DFT results

formula	space group	case	method	result
CuZn2WAs4	I-42m	-	PBEsol	lowest zone-centre optic mode frequency (negative when imaginary) 43.05 cm-1
FePdPt$_2$	#123	+1.5% strain along [110], no Poisson relaxation	PBEsol	lowest zone-centre optic mode frequency (negative when imaginary) 102.3 cm-1
KLaO$_6$Sn$_2$	#44	-	LDA	lowest zone-centre optic mode frequency (negative when imaginary) -91.07 cm-1
AlCuSTe	#9	+1% (001) biaxial strain	PBEsol	lowest zone-centre optic mode frequency (negative when imaginary) 68.68 cm-1
AuRu	#129	same cell size and shape as NiAu	PET-OMat-S (machine-learned potential)	lowest zone-centre optic mode frequency (negative when imaginary) 124.2 cm-1
FeGeRuTi	#216	+3% strain along [001], no Poisson relaxation	PET-OMat-S (machine-learned potential)	lowest zone-centre optic mode frequency (negative when imaginary) 195.6 cm-1
NiO$_3$Si	#148	-1.5% axial strain in the [0001] direction	rigid-ion Morse (force field)	lowest zone-centre optic mode frequency (negative when imaginary) 174.3 cm-1
CuSiZn	#216	-	LDA	lowest zone-centre optic mode frequency (negative when imaginary) 142.6 cm-1
Mg2ZnSi	Amm2	-	PBEsol	lowest zone-centre optic mode frequency (negative when imaginary) 142.0 cm-1; electron-phonon coupling strength λ 0.313; electron mean free path at room temperature 15.99 nm
BaHfO$_8$P$_2$	#12	-	PBEsol	lowest zone-centre optic mode frequency (negative when imaginary) 27.89 cm-1; mean high-frequency relative permittivity 3.036; long-wavelength refractive index n$_∞$ averaged over polarisation directions 1.742
ScCuS2	P-421m	-	HSE06	lowest zone-centre optic mode frequency (negative when imaginary) 78.70 cm-1
AlAs$_6$Ga$_3$In$_2$	#115	-	r²SCAN	lowest zone-centre optic mode frequency (negative when imaginary) 45.66 cm-1; average κ$_L$ at room temperature 17.95 W/(m K); κ$_{ph}$(300 K) perpendicular to the c axis 20.65 W/(m K); lattice thermal conductivity parallel to c (300 K) 12.53 W/(m K); average κ$_L$ at room temperature (isotopically pure) 18.08 W/(m K)